Computed values

A sheet of rhombohedral CrCl3 (space group R-3) (2 layers) was studied in rev-vdW-DF2, where its max. atomic spin moment m$_{s}$ equals 2.843 Bohr magnetons, its E$_{MCA}$ (positive: easy axis, negative: easy plane) equals 0.006 meV per atom, its E$_{MCA}$/A of the film (> 0 for easy axis) equals 0.053 mJ/m² and its orbital moment of the most magnetic element equals -0.021 Bohr magnetons. Within hybrid DFT (HSE06), Cu2 Fe1 Ga1 S4 (space group #5) is found to have a max. atomic spin moment m$_{s}$ of 3.844 Bohr magnetons. Within DFT (PBEsol), Co1 Ge1 Mn2 (space group #216) (remark: doubtful: a reported test of magnetic order or of stability may not show what is said of it) is found to have a max. atomic spin moment m$_{s}$ of 2.650 Bohr magnetons. Within PBEsol+SOC, Cd2 Eu1 Sb2 (0001) (space group #164) (7.4 Å film) is found to have a max. atomic spin moment m$_{s}$ of 6.580 Bohr magnetons and a maximum absolute m$_{orb}$ over all atomic sites of 0.213 Bohr magnetons. Within r2SCAN+rVV10, Co1 Cs1 F3 (11-20) (space group #194) (9.3 Å film) is found to have a max. atomic spin moment m$_{s}$ of 2.674 Bohr magnetons. S-site I in H2 Li1 Na1 S2 (space group #5) (1 in 8) was studied in PBEsol+D3(BJ) (remark: doubtful: the result may have an error that comes from the set-up or the analysis), where its max. atomic spin moment m$_{s}$ equals 0.058 Bohr magnetons. CaIrO3-type NaCoF$_{3}$ was studied in DFT (r2SCAN), where its max. atomic spin moment m$_{s}$ equals 2.685 Bohr magnetons. In experiments on NaCoF3 (Pnma), the ordered moment is 3.4 μB (for Co, 4.2 K). Cr1 Mo1 N4 W2 (space group #189) was studied in DFT (PBEsol) (remark: doubtful), where its max. atomic spin moment m$_{s}$ equals 0.195 Bohr magnetons. Br6 Cd6 Cl11 Cs6 S1 (space group #12) was studied in DFT (PBEsol), where its max. atomic spin moment m$_{s}$ equals 0.613 Bohr magnetons. Cr1 N1 Ta1 (10-10) (space group #157) (8.7 Å film) was studied in HISS, where its max. atomic spin moment m$_{s}$ equals 2.925 Bohr magnetons. A (010) film of SrNiF4 (about 7 Å thick (on the ordered crystal's own axes), with Br for the outermost F) was studied in BEEF-vdW, where its max. atomic spin moment m$_{s}$ equals 1.621 Bohr magnetons. Within hybrid DFT (HSE06), Ac1 Cu1 F6 (11-20) (space group #166) (7.1 Å film) is found to have a max. atomic spin moment m$_{s}$ of 1.210 Bohr magnetons. Within HSE06+D3(BJ), a sheet of Br2 O1 V1 (space group #71) (2 layers) is found to have a max. atomic spin moment m$_{s}$ of 0.903 Bohr magnetons. Ge-site Re in Ge1 O4 Zr1 (space group #88) (1 in 8) was studied in DFT (r2SCAN) (remark: doubtful: two programs disagree under PBEsol), where its max. atomic spin moment m$_{s}$ equals 0.505 Bohr magnetons. Within optPBE-vdW, Ge4 Mn1 Se5 (110) (space group #79) (12.3 Å film) is found to have a max. atomic spin moment m$_{s}$ of 4.183 Bohr magnetons. Within DFT (r2SCAN), Ni-site Ir in Ba3 Ni1 O4 (space group #167) (1 in 4) (remark: doubtful: the run may have ended in a false, metastable or unconverged electronic or spin state) is found to have a max. atomic spin moment m$_{s}$ of 1.401 Bohr magnetons. Ba1 Fe2 Se4 (100) (space group #87) (3.8 Å film) was studied in hybrid DFT (HSE06), where its max. atomic spin moment m$_{s}$ equals 3.016 Bohr magnetons. Within TASK, Rb-site Ba in Bi1 K2 Rb1 (space group #225) (1 in 8) is found to have a max. atomic spin moment m$_{s}$ of 0.078 Bohr magnetons. Within DFT (r2SCAN), Cl2 Cr1 F1 (space group #71) is found to have a max. atomic spin moment m$_{s}$ of 2.523 Bohr magnetons. Within hybrid DFT (HSE06), a neutral Sn vacancy in Pd1 Se3 Sn1 (space group #12) (30-atom cell) is found to have a max. atomic spin moment m$_{s}$ of 0.444 Bohr magnetons. Within hybrid DFT (HSE06), Cu1 Gd1 O1 Se1 (space group #129) is found to have a max. atomic spin moment m$_{s}$ of 6.926 Bohr magnetons. Within DFT (PBEsol), Ba1 Mn1 P2 Se8 (11-20) (space group #147) (9.1 Å film) is found to have a max. atomic spin moment m$_{s}$ of 3.058 Bohr magnetons. Neutral antisite Ti on the Nb sublattice (4-fold site) in Nb2 O8 Ti1 Zn1 (space group #3) (24-atom cell) was studied in AM05 (remark: doubtful: the cell's symmetry or starting geometry may have kept it from a lower structure), where its max. atomic spin moment m$_{s}$ equals 0.174 Bohr magnetons. Ba3 Fe2 O9 Ti1 (space group #164) was studied in rSCAN, where its max. atomic spin moment m$_{s}$ equals 3.703 Bohr magnetons.